Computed values

* monoclinic Co$_2$MnSe$_4$ [No. 12], at 300 K: r2SCAN (remark: metallic, and in good metals electrons carry most of the heat; the lattice part leaves out scattering by electrons, so may be too high) a-axis lattice thermal conductivity 2.8 W m⁻¹ K⁻¹, κ$_L$,b 5.9 W m⁻¹ K⁻¹, κ$_L$ along c 4.2 W m⁻¹ K⁻¹
* BaNb2O6 [C2221], at 300 K: r2SCAN a-axis lattice thermal conductivity 2.3 W m⁻¹ K⁻¹, κ$_L$,b 1.8 W m⁻¹ K⁻¹, κ$_L$ along c 1.8 W m⁻¹ K⁻¹